Crystal  Symmetry  Functional  Result  experimental value
PbI2  Pnma  r2SCAN+rVV10  density 6.68 g/cc; energy above the lowest-energy combination of other phases 40 meV/atom; cohesion energy 2.70 eV per atom  PbI2 (P-3m1): cohesive energy = 1.97 eV per atom; PbI2 (hexagonal, layered, P-3m1): density = 6.2 g/cm³
ZnIBr  I212121, No. 24  r2SCAN+rVV10  density 4.59 g/cc; energy above the lowest-energy combination of other phases 7 meV/atom; cohesion energy 2.37 eV per atom  -
HgHfF6  I4/m  r²SCAN  density 5.39 g/cc; energy above the lowest-energy combination of other phases 50 meV/atom; cohesion energy 4.61 eV per atom  -
SnC2O4  C2/c  r2SCAN+rVV10  density 3.68 g/cc; energy above the lowest-energy combination of other phases 170 meV/atom; cohesion energy 5.59 eV per atom  -
ilmenite-type manganese metagermanate  R-3, No. 148  r2SCAN+U  density 5.57 g/cc; energy above the lowest-energy combination of other phases -13 meV/atom  MnGeO3 (orthopyroxene, Pbca): density = 4.777 g/cm³ (calculated from lattice constants, X-ray diffraction)
sodium antimony disulfide (NaSbS2)  R-3m, No. 166  PBEsol  density 3.87 g/cc  NaSbS2 (β, NaCl type, high-temperature modification, Fm-3m): density = 3.54 g/cm³ (directly measured, not X-ray density)
titanium beryllium carbide (TiBeC)  P-6m2, No. 187  r²SCAN  density 4.42 g/cc; energy above the lowest-energy combination of other phases 6 meV/atom; cohesion energy 6.04 eV per atom; density of states at the Fermi level 0.07 per eV per atom  -
lithium rhodium hydride (LiRhH)  P4/mmm, No. 123  vdW-DF-cx  density 6.31 g/cc; density of states at the Fermi level 0.716 per eV per atom  -
lithium hexafluoroplatinate(IV) (Li2PtF6)  P-31m, No. 162  r²SCAN  density 5.77 g/cc; cohesion energy 3.91 eV per atom  Li2PtF6 (Na2SnF6 type, P21/c): density = 5.33 g/cm³ (direct density measurement)
PtGeO4  Fdd2, No. 43  r²SCAN  density 9.09 g/cc; cohesion energy 4.71 eV per atom  -
LiPtBi2  P-3m1  r²SCAN  density 11.05 g/cc; energy above the lowest-energy combination of other phases -18 meV/atom; cohesion energy 3.38 eV per atom; density of states at the Fermi level 0.29 per eV per atom  -
sodium hydrosulfide (NaSH)  Cmc21, No. 36  r2SCAN+rVV10  density 1.84 g/cc; cohesion energy 2.97 eV per atom  NaSH (R-3m): density = 1.79 g/cm³ (given as specific gravity)
Nd2CuO4-type La2PdO4  -  r²SCAN  density 7.11 g/cc; density of states at the Fermi level 0.41 per eV per atom  density = 7.177 g/cm³ (powder, X-ray)
GeH2·NH3·H2O  P21, No. 4  r2SCAN+rVV10  density 1.90 g/cc; cohesion energy 3.24 eV per atom  -
Th3C2Te  P-3m1, No. 164  PBEsol  density 10.54 g/cc; density of states at the Fermi level 0.38 per eV per atom  -
rubidium lutetium oxide (RbLuO2)  R-3m, No. 166  r²SCAN  density 7.47 g/cc; energy above the lowest-energy combination of other phases -98 meV/atom; cohesion energy 5.64 eV per atom  density = 7.6 g/cm³
potassium mercury fluoride (K2HgF2)  I4/mmm, No. 139  r2SCAN+rVV10  density 4.66 g/cc; energy above the lowest-energy combination of other phases 123 meV/atom; cohesion energy 3.12 eV per atom  -
intermetallic Zr5Sn3  P63/mcm, No. 193  r2SCAN+rVV10  density 7.47 g/cc; energy above the lowest-energy combination of other phases -29 meV/atom; cohesion energy 5.71 eV per atom; density of states at the Fermi level 0.48 per eV per atom  -
scheelite-type yttrium orthovanadate  -  r²SCAN  density 4.78 g/cc; energy above the lowest-energy combination of other phases 23 meV/atom; cohesion energy 6.63 eV per atom  YVO4 (I41/amd): density = 4.22 g/cm³ (298 K)
molybdenum ruthenium germanide (MoRuGe)  F-43m, No. 216  r²SCAN  density 8.94 g/cc; energy above the lowest-energy combination of other phases 50 meV/atom; cohesion energy 5.42 eV per atom  -
As8O13  R-3m  r2SCAN+D4  density 3.99 g/cc; energy above the lowest-energy combination of other phases 28 meV/atom  -
RbTaO2(OH)2  Pnma, No. 62  r²SCAN  density 6.12 g/cc; energy above the lowest-energy combination of other phases 4 meV/atom; cohesion energy 5.27 eV per atom  -
KH4ClF4  P4/nbm, No. 125  r2SCAN+rVV10  density 1.77 g/cc; energy above the lowest-energy combination of other phases 6 meV/atom; cohesion energy 3.32 eV per atom  -
lead mercury selenide (PbHgSe2)  P3m1, No. 156  optB86b-vdW  density 7.83 g/cc; energy above the lowest-energy combination of other phases 59 meV/atom  -
sodium zinc uranium oxide (Na4ZnUO6)  P3112, No. 151  r²SCAN  density 5.56 g/cc; energy above the lowest-energy combination of other phases 42 meV/atom; cohesion energy 4.70 eV per atom  -
silver copper gallium oxide (AgCu3Ga6O9)  P21/m, No. 11  r²SCAN  density 6.67 g/cc; energy above the lowest-energy combination of other phases 49 meV/atom; cohesion energy 4.61 eV per atom; density of states at the Fermi level 0.07 per eV per atom  -
La17Sc15O48  P-1  r²SCAN  density 5.81 g/cc; energy above the lowest-energy combination of other phases 18 meV/atom  -
Ti2SiP  P63/mmc, No. 194  r²SCAN  density 4.02 g/cc; energy above the lowest-energy combination of other phases 158 meV/atom; cohesion energy 5.25 eV per atom; density of states at the Fermi level 0.77 per eV per atom  -
nickel hafnium selenide (NiHfSe2)  P3m1, No. 156  r²SCAN  density 7.30 g/cc; energy above the lowest-energy combination of other phases 127 meV/atom; cohesion energy 5.06 eV per atom  -
silver iodide (AgI2)  R-3m, No. 166  r2SCAN+rVV10  density 5.04 g/cc; energy above the lowest-energy combination of other phases 80 meV/atom; cohesion energy 2.12 eV per atom  -
AlSbI6  C2/m  r2SCAN+D4  density 4.31 g/cc; energy above the lowest-energy combination of other phases 2 meV/atom  AlSbI6 (monoclinic): density = 4.39 g/cm³ (calculated from X-ray cell)
LuNiGeSi2  Cmmm  r²SCAN  density 7.45 g/cc; energy above the lowest-energy combination of other phases 28 meV/atom; cohesion energy 5.06 eV per atom; density of states at the Fermi level 0.22 per eV per atom  -